Q: What does DFT-HSE06 give for Vac_C–Al_Si in 4H-SiC (4H polytype, charge -2, spin 1/2, on the hexagonal site of Si and the quasi-cubic site of C, about Cs symmetry, nucleus: C with 4 Si at 1.87 to 1.94 Å, 1.94 Å from the atom with the most spin, mean of 2 alike)?
A: The A_iso(¹³C) is 35.4 MHz, the ¹³C anisotropic hyperfine parameter b (A∥ = a + 2b) is 7.37 MHz, the N↑ − N↓ in the atom's Voronoi cell is 0.074 electrons, the PAW-sphere s spin population of the atom is 0.006 electrons and the local p-channel spin population (PAW-sphere projection) is 0.038 electrons.